Computed values

At the SevenNet-0 (machine-learned potential) level, Fe2MnNiB4 in Pm (1 + 1 superlattice) shows a formation energy of -0.38 eV/atom.

According to DFT-PBEsol, Ga3As2Bi in I-4m2 has a formation energy of -0.15 eV/atom.

According to PBE+D3(BJ), 3R-MoSSe in R3m has a formation energy of -0.84 eV/atom.

At the rev-vdW-DF2 level, a 2D sheet of TaSSe shows a formation energy of -0.98 eV/atom.

At the PET-OMAD-S (machine-learned potential) level, NbWMo₆ in #47 (1 + 1 superlattice) shows a formation energy of -0.04 eV/atom.

According to LAK, HfTiSi₂ in #11 (remark: doubtful: it includes the strain energy of another functional's geometry) has a formation energy of -0.72 eV/atom.

At the PET-OMat-S+D3(BJ) (machine-learned potential) level, In₃GaSe₂S₂ in #156 shows a formation energy of -0.55 eV/atom.

According to WC, Pt₂NiPdSi₂ in #115 (1 + 1 superlattice) has a formation energy of -0.61 eV/atom.

At the SevenNet-0 (machine-learned potential) level, ZrSnGeSiO₈ in #6 (2 + 2 superlattice) shows a formation energy of -2.23 eV/atom.

According to rev-vdW-DF2, a 2D sheet of indium(II) selenide has a formation energy of -0.44 eV/atom.

At the DFT-PBEsol level, HfTiMo₂CN₃ in #156 (2 + 2 superlattice) shows a formation energy of -0.85 eV/atom.

At the DFT-PBEsol level, W₆ReMo in #10 (1 + 1 superlattice) shows a formation energy of 0.03 eV/atom.

At the PET-OMat-S (machine-learned potential) level, PtAg2Au2 in P2/m (1 + 1 superlattice) shows a formation energy of -0.06 eV/atom.

According to DFT-PBEsol, Mn6InGaC2 in Fm-3m (1 + 1 superlattice) has a formation energy of -0.11 eV/atom.

According to MACE-MPA-0 (machine-learned potential), SrPd₂AsSb in #107 has a formation energy of -0.76 eV/atom.

At the PET-OMAD-S (machine-learned potential) level, Pb₂CSi in #115 shows a formation energy of 1.10 eV/atom.

At the DFT-PBEsol level, Ta4Nb2C3N3 in P-62m (2 + 2 superlattice) shows a formation energy of -0.83 eV/atom.

At the r2SCAN+rVV10 level, AuSn₂Sb₂ in #41 (1 + 1 superlattice) (remark: doubtful: it includes the strain energy of another functional's geometry) shows a formation energy of 0.08 eV/atom.

According to DFT-PBEsol, Ta₂Nb₂Si₃Ge in #6 has a formation energy of -0.35 eV/atom.

According to DFT (LDA), ZnCdHg₂S₂Te₂ in #156 (2 + 2 superlattice) has a formation energy of -0.30 eV/atom.

According to MS2, MoWRe₆ in #187 (1 + 1 superlattice) (remark: doubtful: it includes the strain energy of another functional's geometry) has a formation energy of 0.14 eV/atom.

According to PET-OMAD-S (machine-learned potential), Zr₂PdPtSi₄ in #6 (2 + 2 superlattice) has a formation energy of -0.77 eV/atom.

According to DFT-PBE, C15 HfNi2 in Fd-3m has a formation energy of -0.48 eV/atom.

According to SCAN, Mn₂NiCuSb₂ in #115 (remark: doubtful: it includes the strain energy of another functional's geometry) has a formation energy of -0.28 eV/atom.